Simulation summary

DFT (PBEsol) predicts that NbTiVSi6 in Fmm2 has a Debye temperature from elastic wave velocities of 658.0 K.